Calculated properties

Compound; Space group; Case; Method; Remark; Result; observed
shandite-type Pd3Tl2S2; -; (0001) facet; DFT-r2SCAN; -; surface formation energy 0.32 J/m²; -
orthorhombic HZO; No. 51; -; G0W0 from r2SCAN (with r2SCAN's spin-orbit coupling added); -; "computed spin-orbit-corrected G0W0 minimum direct gap 6.38 eV; computed difference between the direct and fundamental band gaps (G0W0+SOC) 0.00 eV"; -
delafossite LaCuO2; -; -; DFT-r2SCAN; -; E_form -2.50 eV/atom; -
CdAlSiAs3; P21; -; HSEsol; -; E_form -0.32 eV/atom; -
rhombohedral Cs4HgGa12Sb6P4; No. 148; -; DFT-r2SCAN; -; atomic volume 26.4 Å3/atom; -
orthorhombic nickel dioxide; No. 58; double counting: following, bands: r2scan, kelvin: 600, wavelength: 633; r2SCAN+DMFT at 600 K with no U on the anions; -; "energy gap of the paramagnetic state in the DFT+DMFT calculation of optical properties 2.3 eV; 633 nm optical reflectivity within DMFT 12 %; DMFT absorption coefficient at 633 nm 0.0 per μm; photon energy at which an insulator's DMFT absorption coefficient reaches 5 μm⁻¹ 3.0 eV; DMFT solar absorptance of a 200 nm film 8 %"; -
Tl2MgNiAl10F36; P3m1; (10-12) surface; DFT-r2SCAN; -; surface formation energy 0.82 J/m²; -
trigonal KLuMg6Se2S6; No. 164; -; DFT-r2SCAN; -; "crystallographic density Dx 3.08 g/cm³; cohesive energy Ec 4.09 eV/atom"; -
YTh3C4; Cmmm; -; DFT-PBEsol; -; net magnetization 0.00 μB per atom; -
La2Pt2O7; Fd-3m; wavelength: 193; DFT-HSE06; -; "real part of the complex refractive index at 193 nm from HSE06 bands 1.94; optical birefringence at a wavelength of 193 nm based on the HSE06 electronic structure 0.000"; -
cubic Li16Cu5Al11; No. 216; -; DFT-r2SCAN; -; "width of the transparency window above the lowest plasmon 0.00 eV; width of the hyperbolic energy window 0.00 eV; chroma in the L*a*b* color space 47; L* colour parameter 63; color coordinate a* 45; CIE b* -15"; -
orthorhombic LaRh3O6; No. 65; -; DFT-r2SCAN; -; "r2SCAN BTE mean free path Λ50 at 50% thermal conductivity accumulation at 300 K 119.9 nm; four-phonon scattering fraction for heat-carrying modes at 300 K from the Boltzmann transport equation with r2SCAN 12.0 %"; -
hexagonal BaSn3; No. 194; spin-orbit: if heavy; Eliashberg theory (on r2SCAN's linear response, with PBEsol's spin-orbit correction); -; "superconducting transition temperature from isotropic Eliashberg theory 2.3 K; anisotropic Eliashberg Tc (r2SCAN, with any spin-orbit correction) 2.4 K; λe-ph 0.73; ω_log (r2SCAN, with any SOC correction) 7.1 meV; Sommerfeld constant from r2SCAN with any spin-orbit coupling correction included 5.84 mJ/(mol K²); r2SCAN London penetration depth λL in the clean limit, including any SOC correction 53 nm"; -
hexagonal Re2OsC; No. 187; -; DFT-PBEsol; -; "crystallographic density Dx 19.81 g/cm³; energy relative to competing phases 27 meV/atom; DOS(EF) 0.39 per eV per atom"; -
cubic Ir3Ga4Ge3; No. 229; -; DFT-r2SCAN; -; E_form -0.28 eV/atom; -
Pb8S11; C2; temperature: 300, bands: hse06, carriers: holes, doping: 19; strained cells' levels (r2SCAN, without spin-orbit coupling); -; deformation potential constant for holes 2.9 eV; -
tetragonal BeAl2Se4; No. 111; -; r2SCAN+rVV10; -; B0 59 GPa; -
monoclinic titanium sesquioxide; No. 9; -; r2SCAN+U; -; "shear modulus G 76 GPa; Young modulus 202 GPa"; Ti2O3 (α-Al2O3 type, R-3c): shear modulus = 93.92 GPa (300 K, Hill average of single-crystal constants, ultrasonic pulse)
Na2PdSn; F-43m; -; r2SCAN, from the optical spectrum; -; plasma frequency of the conduction electrons 5.91 eV; -
cubic Ir8Pt8BeSi7; No. 216; (100) facet; DFT-r2SCAN; -; work function φ 5.10 eV; -
rhombohedral GaCrF6; No. 148; -; r2SCAN+U; -; net magnetization 0.38 μB per atom; -
SnONH; R3m; (11-20) surface; r2SCAN+rVV10; -; VBM depth below vacuum 6.08 eV; -
cubic NaLi2Bi; No. 225; -; r2SCAN+rVV10; -; "crystallographic density Dx 4.91 g/cm³; energy relative to competing phases -17 meV/atom; cohesive energy Ec 2.33 eV/atom"; -
Ag2CuO4; P21/c; -; DFT-HSE06; -; "maximum on-site magnetic moment 0.71 μB; saturation magnetization 0.00 T"; -
RbHfNOF6; P3m1; -; r2SCAN+rVV10; -; net magnetization 0.00 μB per atom; -
Li3TaO4; C2/m; (110) surface; DFT-PBEsol; -; surface formation energy 0.77 J/m²; -
Mg2Ni3Ge; R-3m; spin-orbit: if heavy; DFT-r2SCAN; -; r2SCAN square-wire resistivity ρ (w = 8 nm, T = 300 K, any SOC correction included) 15.3 uOhm cm; -
cubic Zr3Pd3Sb4; No. 220; -; DFT-r2SCAN; -; "electronic dielectric constant 29.23; lowest zone-center optical phonon frequency 73 cm⁻¹; maximum zone-center phonon frequency with LO-TO splitting 234 cm⁻¹"; -
cubic ScNiAs; No. 216; -; DFT-r2SCAN; -; B0 127 GPa; -
cubic Laves phase LuCo2; -; no spin; DFT-r2SCAN; -; "crystallographic density Dx 11.61 g/cm³; cohesive energy Ec 4.59 eV/atom; DOS(EF) 0.984 per eV per atom"; -
orthorhombic cadmium silicon phosphide; No. 33; -; HSEsol; without LO-TO splitting; highest Γ-point phonon frequency 511 cm⁻¹; -
trigonal Sc9Re12Ir8N6; No. 149; -; DFT-r2SCAN; -; E_form -0.88 eV/atom; -